{"compound": "an N dangling bond (backed by two Si and one Ga) near the interface of Si3N4 on the polar faces of GaN", "system": "1.3 Å into the amorphous Si3N4 from interface 1, the Ga face, (0001), of GaN against Si3N4", "method": "HSE06 hybrid DFT", "remark": "one site in one model; the carrier is trapped on other atoms nearby; this method missed its lab check; includes rebonding", "ε_vert(0→-1) − E_VBM(GaN) [eV]": 2.83, "reorganization energy in the final charge state, q = 0 → -1 [eV]": 1.78, "mass-weighted distortion ΔQ (0/-1) [amu^½ Å]": 4.7}
{"compound": "Ag/Cu(111) (single adatom, 3% biaxial compression)", "method": "r2SCAN+rVV10", "d_min(adatom–Cu) at the lowest-energy adsorption site [Å]": 2.54, "vertical distance above the outermost atom of the clean surface, at the minimum-energy site [Å]": 2.06, "Bader charge in the most favourable adsorption site [e]": 0.07, "abs(μ_spin) on the adatom (Hirshfeld, lowest site) [μB]": 0.00, "relative energy of the hcp site with respect to the fcc site [eV]": 0.006}
{"compound": "borophosphosilicate glass (BPSG) with 3 B and 2 P atoms per 14 Si atoms (Si28B6P4O75 cell)", "system": "reaction B-O + CH3OH → B-OCH3 + H-O of one molecule with one B-O bond, single site picked for low TS energy, d(B–O) = 1.37 Å, attacked B coordination 3 O, leaving O coordination 1 B + 1 Si, ∠B–O–Si = 125°", "method": "r2SCAN+rVV10", "remark": "the glass is a bond-switching model", "change in zero-point energy on forming the prereaction complex from the gas-phase molecule and the empty glass [eV]": 0.08, "zero-point correction to ETS, with the free gas and the empty glass as reference [eV]": -0.05, "ZPE correction to the reaction energy (from the gas-phase molecule and pristine glass) [eV]": 0.06}
{"compound": "Ir(acac)3* → Ir(CH3C(O)CC(CH3)O)(acac)2* + H* on C2H5-modified Ir(111) (C2H5 coverage 3.1 nm⁻²)", "system": "1.61 nm² cell, acac: acetylacetonate", "method": "RPBE//rev-vdW-DF2", "remark": "the barrier may be too high, as the path starts above the reactants' lowest state; any barrier to entering the layer is left out", "transition-state energy referenced to the vapor-phase reactant [eV]": 4.44}
{"compound": "monoclinic hafnium(IV) oxide", "system": "point defect Au_Hf, 1×10²⁰ cm⁻³ defects in the -3 charge state, Au displaced on relaxation into an interstitial–vacancy-like pair, without phonon–carrier scattering", "method": "PBEsol (partly with r2SCAN force constants) + T-matrix and Boltzmann transport", "remark": "the same calculation in r2SCAN missed its lab check on dopants that give free carriers; the host's anharmonic force constants fit less well than usual", "mean phonon-defect scattering rate at 1.5 THz (mass perturbation only) [ns⁻¹]": 0.016, "mean phonon-defect scattering rate at 2 THz (mass perturbation only) [ns⁻¹]": 0.064, "mean phonon-defect scattering rate at 3 THz (mass perturbation only) [ns⁻¹]": 0.58, "mean phonon-defect scattering rate at 4 THz (mass perturbation only) [ns⁻¹]": 1.4, "mean phonon-defect scattering rate at 6 THz (mass perturbation only) [ns⁻¹]": 1.7, "mean phonon-defect scattering rate at 8 THz (mass perturbation only) [ns⁻¹]": 0.27}
{"compound": "hafnium zirconate", "space_group": "No. 7", "system": "W_Hf–H_i pair, polar orthorhombic phase, Hf and Zr in alternate (001) planes, charge -2, C1 symmetry, local vibrational mode: the 2nd highest of 3", "method": "r2SCAN meta-GGA", "H→D isotope shift of the defect's harmonic vibrational frequency [cm^-1]": -369.9, "harmonic H/D frequency ratio with the defect's H replaced by D": 1.383}
{"compound": "ceria (ceric oxide)", "space_group": "No. 225", "system": "point defect V_O, spin state with total moment 1 μB for defect charge +1 and 2 μB for defect charge 0", "method": "HISS", "remark": "such barriers missed their lab check, and real ones can be far lower", "electron capture barrier from Marcus theory (initial charge state +1) [eV]": 0.01, "activation barrier for capture of a hole at charge 0, Marcus model [eV]": 1.10}
{"compound": "cubic gallium monoarsenide", "system": "B_Ga–Ga_As pair, charge +1, spin 1/2, about Cs symmetry, nucleus: As with 4 Ga at 2.44 to 2.47 Å, 4.04 Å from the atom with the most spin, mean of 2 alike", "method": "r2SCAN on HSE06 geometries", "remark": "probably depends on the cell's size", "eQV_zz/h at the ⁷⁵As nucleus [MHz]": 18.3, "∫(ρ↑ − ρ↓) dV over the atom's Voronoi cell [electrons]": 0.068}
{"compound": "osmium", "space_group": "No. 194", "system": "point defect Fe_Os", "method": "RPBE on r2SCAN geometries", "μ(Fe) [μB]": 1.31}
{"compound": "α-germanium", "system": "point defect Pt_Ge, at the measured lattice, charge +1, spin 1/2, about C3v symmetry, nucleus: Ge with 4 Ge at 2.45 Å, 6.14 Å from the atom with the most spin, mean of 3 alike", "method": "PBEsol on HSE06 geometries", "remark": "sensitive to the k-mesh; rough, as it's sensitive to the k-mesh; the isotropic part lacks core polarization", "isotropic component of the germanium-73 hyperfine tensor [MHz]": -17.3, "anisotropic ⁷³Ge hyperfine coupling constant b (A∥ = a + 2b) [MHz]": -1.09}
{"compound": "Al(C2H5)3 adsorbed on the Al/Ru termination of RuAl(110)", "method": "r2SCAN+rVV10//rev-vdW-DF2", "remark": "the same calculation in rev-vdW-DF2 missed its lab check; the slab's lower magnetic state isn't used", "adsorption energy E_ads (negative = bound) [eV]": -2.76, "formation energy E_f with respect to solid aluminum and gaseous CH4 and H2 [eV]": 2.12}
{"compound": "one F atom replacing one O atom in amorphous In-Zn oxide (In:Zn atomic ratio 1:3)", "system": "O site originally coordinated by three Zn at 1.98, 2.03 and 2.04 Å and one In at 2.06 Å", "method": "DD-PBE0", "remark": "a learned potential made the glass; not checked against measurements; one site in one model", "Fermi level, counted upwards from the conduction band minimum, at which the ion takes two electrons and parts into a neutral O vacancy and a distant ion (charge +1) [eV]": 0.58}
{"compound": "bare Ru(0001) slab", "system": "O atom (bonded to C and Hf, and to Ru of the surface) of intact adsorbed Hf(MeCp)2Me(OMe), surface coverage 0.63 nm⁻²", "method": "RPBE ΔSCF on r2SCAN+rVV10 geometries", "remark": "not checked against measurements; partly dissociated, with a bond stretched by over 18%; at best metastable, as a reacted form is lower", "core-level O 1s binding-energy shift (relative to O bonded to C and Hf in gaseous Hf(MeCp)2Me(OMe), after adding the adsorbate-free surface's work function) [eV]": 0.23}
{"compound": "wolfram", "space_group": "No. 223", "system": "vacancy-mediated Re diffusion, W-site substitutional–vacancy pair, vacancy also on the W site", "method": "PBEsol on r2SCAN geometries", "remark": "not checked against measurements", "activation energy for migration in the [100] direction [eV]": 3.04, "upper limit on the migration energy for diffusion in all three dimensions [eV]": 3.24, "E_saddle,max (solute hops) − E_min (solute–vacancy pair) [eV]": 3.04, "vacancy–solute binding energy, positive for attraction [eV]": 0.05}
{"compound": "W(CH3)6* → W(CH3)5* + CH3* on silicon-terminated tetragonal WSi2(112) with 7.2 preadsorbed H/nm²", "system": "A = 1.24 nm²", "method": "harmonic transition-state theory on rev-vdW-DF2", "remark": "this method missed its lab check on clean surfaces' barriers; any barrier to entering the layer is left out; may be too fast, as any rise to the separated fragments isn't counted", "log10 of the reactive sticking probability at 300 °C, assuming no blocking by the layer": -5.6}
{"compound": "Si(100)-(2×1), with one H on each dimer atom", "system": "Mo atom (in Cl4HMo; bonded to H and 4 Cl) of reacted MoOCl4 (split into Cl4Mo (on H) and O (on Si)), coverage 0.85 per nm²", "method": "r2SCAN on r2SCAN+rVV10 geometries", "remark": "other products may be lower", "ground-state Bader charge of Mo [e]": 1.78, "ground-state local spin moment of Mo [μB]": 1.59}